CaAuAl₃ (space group I4mm, #107) was studied in r2SCAN, where its average atomic basin volume of calcium from Bader analysis equals 14.2 Å^3, its average atomic basin volume of gold from Bader analysis equals 36.9 Å^3 and its average atomic basin volume of aluminum from Bader analysis equals 16.5 Å^3.

Within r2SCAN, Ba₂Rh₄Sn₃Bi (space group P4̄m2, #115) is found to have a Sn 5p orbital occupancy per atom of 2.8, an EF-referenced center of mass of the occupied Sn 5p partial DOS of -2.84 eV, a Bi 6s orbital occupancy per atom of 1.7, an EF-referenced center of mass of the occupied Bi 6s partial DOS of -11.24 eV, a Bi 6p orbital occupancy per atom of 3.4 and an EF-referenced center of mass of the occupied Bi 6p partial DOS of -3.23 eV.